Computed values

crystal, space group, case, method, calculated E_gap [eV]
FeMnO8Ta2, "Cm, monoclinic", -, LAK, 0.0
GeO4Si, "P21, monoclinic", -, PBEsol, 4.1
Tl3VSe3S, R3m, -, r²SCAN0, 3.0
rocksalt HK, -, "(110) face, 4.0 Å film", rev-vdW-DF2, 2.2